Formula, Space group, Case, Functional, Remark, Result
dinickel germanide (Ni2Ge), "P-62m, No. 189", "neutral V(Ni) center (12-fold site), cell size N_atoms = 27", r2SCAN+rVV10+SOC, -, density of electronic states g(E) within roughly 0.4 eV on either side of the Fermi level 0.443 states/eV per atom
CaLaCo4P4(101) surface, "P4/mmm, No. 123", 3.5 Å thick film, PBEsol, -, E_surf 1.55 J/m^2
CdZn4S2Te3, "R3m, No. 160", -, PBEsol, -, lowest Γ-point phonon frequency excluding acoustic modes (imaginary reported as negative) 27.76 cm-1
Ru2RhAl3(110) surface, "P4/mmm, No. 123", 4.2 Å thick film, r2SCAN, -, average distance from each atom to its closest neighbor 2.523 Å; film thickness (nucleus to nucleus) 2.102 Å; minimum interatomic distance 2.519 Å
MgYAu2, P4/mmm, -, PET-OMat-S (machine-learned potential), -, E_form -0.75 eV atom⁻¹
monoclinic lanthanum tantalate, "P2_1/c, No. 14", "Pb(Ta) center, 25% Pb substitution", LDA, -, cell spin magnetic moment 0.999 μ_B; maximum spin magnetic moment on a single atom 0.327 μ_B
MgPt2Ga(11-20) surface, "P6_3/mmc, No. 194", 10.6 Å thick film, HISS, doubtful, density of electronic states g(E) within roughly 0.2 eV on either side of the Fermi level 0.313 states/eV per atom
MgRh2NiC, "P4/mmm, No. 123", "neutral V(Mg) center, vs. pure elements, 30 atoms/cell", PBEsol, -, defect formation energy 3.49 eV